DFT results

| Crystal | Space group | Case | Functional | Remark | Result |
|---|---|---|---|---|---|
| gas-phase dissociative electron attachment e⁻ + GaMe2(SiH3) → GaMe(SiH3) + CH3⁻ | - | - | ωB97M-V//ωB97X-D3(BJ) | not checked against measurements | thermodynamic threshold (T = 0 K) 3.08 eV |
| hydroxylated monoclinic HfO2(-111), with 2.3 terminal OH and 2.3 bridging OH per nm² | - | etch step *Hf + *OH + HCl(g) + H2O(g) → *Hf-Cl + H2O(g) + H2O(g) (HCl turning OH into H2O, with H2O as the proton's relay), 1.31 nm² cell | HSE06-D3(BJ)//r²SCAN+rVV10 | not checked against measurements | pre-reaction coadsorption energy of both molecules, negative when bound -1.43 eV; reaction energy from the separated reactants to the separated products -0.27 eV; E_rxn at the best site found, isolated reactants to isolated products -0.59 eV; reaction energy to the adsorbed products, referenced to the separated reactants, excluding desorption -2.75 eV |
| gaseous NHCl | - | name: chlorohydridonitrogen | ωB97M-V//ωB97X-D3(BJ) | not checked against measurements; a ground state's spin is unsure | adiabatic IP 10.45 eV |
| Si2N2O | Cmc21 | P on Si's site next to interstitial H, charge 0, C1 symmetry, local vibrational mode: the highest of 4, mainly a stretch of P-H | r²SCAN | - | KE(defect H)/KE(mode) 0.97; KE(defect P)/KE(mode) 0.03 |
| gas-phase DEA reaction (CH2SiH3)2 + e⁻ → SiH3CH2CH2SiH2 + H⁻ | - | parent molecule: 1,4-disilabutane | PBE0-D3(BJ)//ωB97X-D3(BJ) | not checked against measurements | thermodynamic threshold (T = 0 K) 3.13 eV |
| gas-phase reaction Si(iBu)(OMe)3 → SiH(OMe)3 + Me2C=CH2 | - | - | r²SCAN-D4//PBE0-D3(BJ) | not checked against measurements | ΔH‡ (298 K), one step 279.8 kJ/mol |
| gas-phase ion-pair formation e⁻ + Cu(acac)(NH3) → Cu(NH3)⁺ + acac⁻ + e⁻ | - | acac: acetylacetonato | B2GP-PLYP-D3(BJ)//ωB97X-D3(BJ) | not checked against measurements | thermodynamic threshold (T = 0 K) 7.19 eV |
| HfSb | No. 198 | at the r2SCAN equilibrium geometry | r²SCAN | - | areal ballistic conductance for transport normal to the (001) plane 0.414 ×10¹⁵ S/m²; areal ballistic conductance for transport normal to the (110) plane 0.410 ×10¹⁵ S/m²; areal ballistic conductance for transport normal to the (111) plane 0.421 ×10¹⁵ S/m² |
| MeCHO adsorbed on TiN(111), with a full layer of NH in the places of the next N | - | molecularly adsorbed at 1.08 per nm² | r²SCAN+rVV10 | an idealized termination | Bader net charge on the adsorbed molecule or its fragments -0.02 e; work function shift upon adsorption 0.08 eV |
| the 180° domain wall on (010) in polar orthorhombic (Pca21) Hf0.875Ce0.125O2 | - | with the tetragonal pattern kept and the polar layers in register, one random arrangement of 216 sites | PBEsol on r²SCAN+rVV10 geometries | not checked against measurements | γDW 289 mJ/m²; mean barrier for the wall to move one step, held flat (with oxygen staying in its cation tetrahedron) 28 mJ/m² |
| InGaZnO4 in the amorphous state | - | In atom (bonded to 5 O; to 4 O without the defect; 3.04 Å from the defect) at an O vacancy (charge +2; the missing O was bonded to 2 In and 1 Ga; nearest metals In at 2.3 Å, Ga at 2.9 Å, In at 3.0 Å, Ga at 3.7 Å and Ga at 3.8 Å) | LAK on r²SCAN geometries | such values missed their lab check, which had only other elements; a learned potential made the glass | ¹¹⁵In NMR quadrupolar coupling parameter C_Q 246 MHz |
| 2H-MoS2 | P63/mmc | N on S's site, with the pure elements as reservoirs | rev-vdW-DF2 with HSE06 band edges | not checked against measurements | formation energy for EF in the middle of the band gap 1.49 eV; most stable charge state with the Fermi level at midgap -1 e |
| o-ZrO2 (Pca2₁, polar) | - | on a (111) polar-phase template at 0% epitaxial strain, each phase in its own minimum-energy orientation | r²SCAN+rVV10 | not checked against measurements | shortest pseudocubic lattice parameter 5.061 Å; intermediate pseudocubic lattice parameter 5.083 Å; longest pseudocubic lattice parameter 5.271 Å |
| gold | No. 225 | indium replacing gold at the intrinsic stacking fault on the (111) plane | r²SCAN (VASP) | this method missed its lab check | Δγ per 1% of sites (dilute random solution estimate) -3.3 mJ/m² |
| bare, unpassivated (110) RuAl | - | surface Ru atom (bonded to 6 Al and 4 Ru, and to Ti of the adsorbate; 0.1 Å below the adsorbate-free surface's top heavy atom) beside intact adsorbed TiF4, at a coverage of 1.00/nm² | r²SCAN ΔSCF on r²SCAN+rVV10 geometries | its lab check passed, but had no case like this; its calibration, in a metal, may not carry over | Fermi-referenced Ru 3d5/2 XPS binding energy calibrated to a single measured peak 278.83 eV |
| dissociative electron attachment to gas-phase P(CF3)2 forming CF3⁻ and P(CF3) | - | - | r²SCAN-D4//ωB97X-D3(BJ) | not checked against measurements | thermodynamic threshold (T = 0 K) 1.14 eV |
| TaAl3 | I4/mmm | D022 structure, in tension along [001], other stresses relaxed | r²SCAN | - | strain energy at 1% tensile strain 1.4 meV/atom; strain energy at 2.5% tensile strain 8.4 meV/atom; strain energy at 5% tensile strain 32.2 meV/atom; strain energy at 7.5% tensile strain 69.5 meV/atom; strain energy at 10% tensile strain 118.3 meV/atom; strain energy at 12.5% tensile strain 176.7 meV/atom |
| amorphous indium gallium zinc oxide with an atomic ratio of In:Ga:Zn = 1:3:6 | - | O atom (bonded to 2 Ga and 1 Zn; 3.85 Å from the defect) at an O vacancy (charge 0; the missing O was bonded to 1 Ga and 3 Zn; nearest metals Zn at 1.5 Å, Ga at 1.5 Å, Zn at 2.0 Å, Zn at 2.3 Å and Zn at 3.4 Å) | r²SCAN | not checked against measurements; a learned potential made the glass; with the core hole its sign may differ | initial-state ΔBE(O 1s) vs. the O mean in the defect-free film -0.31 eV; change in the atom's initial-state O 1s binding energy on introducing the defect -0.04 eV |
| gas-phase reaction [Y(NEt2)3]2 → 2 Y(NEt2)3 | - | - | a collision-limit estimate on PBE0-D3(BJ) | not checked against measurements | log10 of an upper bound on the high-pressure rate constant in s⁻¹ at 200 °C -3.4; log10 of an upper bound on the high-pressure rate constant in s⁻¹ at 300 °C 0.8; log10 of an upper bound on the high-pressure rate constant in s⁻¹ at 400 °C 3.6 |
| SnO2 (P42/mnm) with Sb on 6.25% of the Sn sites (1.7×10²¹ cm⁻³) | - | periodic array of neutral dopants, at the undoped r2SCAN lattice, no spin-orbit coupling | HSE06 on r²SCAN geometries | not checked against measurements | energy shift of the top of the valence band on doping, with the cores of the host atoms lined up -0.066 eV; band-unfolding weight of the VBM state 99 %; fraction of the valence band edge state on antimony 0.0 %; CBM shift upon doping, with host-core alignment -0.410 eV; spectral weight PKm(k) of the conduction band edge state 97 %; Sb-projected weight of the conduction-band edge 7.4 % |
| Ru(0001) (clean surface) | - | N atom (in C6H14NSi; bonded to 2 C and Si) of reacted SiH3(NiPr2) (split into C6H14NSi (on Ru) and 3 × H (on Ru)), at a coverage of 0.99/nm² | r²SCAN ΔSCF on r²SCAN+rVV10 geometries | its lab check passed, but had no case like this; other products may be lower | Fermi-referenced N 1s XPS binding energy calibrated to a single measured peak 397.78 eV |
| amorphous Si3N4 with 4.3 NH2 and 4.3 NH per nm² | - | reaction [CH3O3S]* + HfCp(NMe2)3 → NMe2* + [CH3O3S]Hf(C5H5)(NMe2)2 (HfCp(NMe2)3 = (cyclopentadienyl)tris(dimethylamido)hafnium) at a full inhibitor layer of methanesulfonic acid (bound by MeSO3H + NH2* → CH3SO3* + NH3; 3.4 per nm²), 1.16 nm² cell, gas at 10 Pa | transition-state theory on HSE06-D3(BJ)//r²SCAN+rVV10 | not checked against measurements; from a constrained structure, not a true saddle; its edge-sharing tetrahedra may be unusually reactive; one patch of a glass that a learned potential made; the slab has a lower form; with estimated vibrations | log10 of the rate constant from the adsorbed state in s⁻¹ at 250 °C -29.2 |
| a free-standing (100) film of 3 cation layers cut from antipolar orthorhombic (Pbca) Hf0.5Zr0.5O2 | - | indexed on a 10.0 × 5.2 × 5.1 Å cell, Hf and Zr in alternate planes, bare | HSE06 on r²SCAN+rVV10 geometries | not checked against measurements; it may have no barrier to the lower form; only metastable | surface energy (mean of both faces) 2.1 J m⁻²; energy above the bulk monoclinic (P21/c) polymorph 1218.3 meV per cation; magnitude of the vacuum-level step across the film 0.23 eV |
| titanium monocarbide | No. 225 | H interstitial migration, H2 pressure of 1 bar, dilute-solution approximation, neglecting tunneling and compound formation | r²SCAN+rVV10 + harmonic transition-state theory on rescaled r²SCAN geometries and vibrations | not checked against measurements | base-10 logarithm of the permeability in atoms per meter per second at 100 °C 0.1; base-10 logarithm of the permeability in atoms per meter per second at 400 °C 8.7; base-10 logarithm of the permeability in atoms per meter per second at 800 °C 12.8 |
| the product complex of the gas-phase abstraction TiCpCl3 + H → TiCpCl2 + HCl | - | doublet | PW6B95-D3(BJ)//ωB97X-D3(BJ) | not checked against measurements | enthalpy relative to the separated reactants at 298 K -113.5 kJ/mol |
| aqueous species Ni(NH3)2(H2O)4²⁺ | - | S = 1 state in an octahedral environment | B3LYP-D4/C-PCM with 12 explicit outer waters | - | mean nickel–ammonia bond length 2.086 Å; mean nickel–oxygen distance for inner-sphere water ligands 2.143 Å; number of hydrogen bonds donated to outer-sphere water molecules 10; count of accepted hydrogen bonds from outer-sphere water 3 |
| Mo(110) (clean surface) | - | C atom (in C8H13Pt; bonded to H and 2 C, and to 2 Mo of the surface) of the adsorbed product of the step Pt(MeCp)Me3 → Pt(MeCp)Me2* + Me*, at a coverage of 0.89/nm² | PBEsol ΔSCF on r²SCAN+rVV10 geometries | its lab check passed, but had no case like this; the product may have lower forms | Fermi-referenced C 1s XPS binding energy calibrated to a single measured peak 284.31 eV |
| gaseous TaMeCl⁺ | - | triplet, cation of: chloro(methyl)tantalum | ωB97X-D3(BJ) | - | internuclear separation R(Ta–C) 2.059 Å; internuclear separation R(Ta–Cl) 2.200 Å; C–Ta–Cl interatomic angle 115 degrees |
| amorphous In-Ga-Zn oxide (In:Ga:Zn = 3:1:2) | - | O atom (bonded to 2 In, 1 Ga and 1 Zn; 3.93 Å from the defect) at an O vacancy (charge 0; the missing O was bonded to 2 In, 1 Ga and 1 Zn; nearest metals Ga at 1.5 Å, In at 1.9 Å, Zn at 2.0 Å, In at 2.6 Å and Ga at 3.0 Å) | r²SCAN | not checked against measurements; a learned potential made the glass; with the core hole its sign may differ | initial-state ΔBE(O 1s) vs. the O mean in the defect-free film -0.41 eV; change in the atom's initial-state O 1s binding energy on introducing the defect -0.13 eV |
| amorphous Ta2O5 with 4.7 OH per nm² | - | reaction OH* + Hacac → acac* + H2O (Hacac = acetylacetone (enol)), 1.27 nm² cell | optB88-vdW//r²SCAN+rVV10 | not checked against measurements; one patch of a glass that a learned potential made; the slab has a lower form | final-state energy with products adsorbed, relative to reactants at infinite separation -1.18 eV; reaction energy from the separated reactants to the separated products -0.95 eV; desorption energy E_des of the gas-phase product 0.23 eV |
| SiO2 (amorphous, densified) | - | reaction Si-O + HF → Si-F + H-O of one molecule with one Si-O bond, product state for one 1.65 Å Si–O bond chosen for a low-energy transition state, attacked Si bonded to 4 O, leaving O bonded to 2 Si with a bond angle of 124° | r²SCAN+rVV10 | the glass is a bond-switching model | internuclear distance r between the attacked silicon and the leaving oxygen 3.02 Å; distance between the attacked Si and the F of the molecule 1.58 Å; distance d(F–H) between the molecule's F and the H being transferred 2.45 Å; interatomic distance between the departing O and the migrating H 0.97 Å |
| pristine Si(001)(2×1) | - | band of the twist of SiH2 bonded to two Ge (one mode per cell) at the reacting site after the step SiH2(g) → SiH2* (at neighbouring atoms of two dimers in one row (bare Ge and bare Ge)), 2.4 nm² surface cell | r²SCAN+rVV10 | the product may have lower forms | harmonic vibrational frequency 571 1/cm; harmonic frequency of the deuterated isotopologue (D replacing H) 406 1/cm |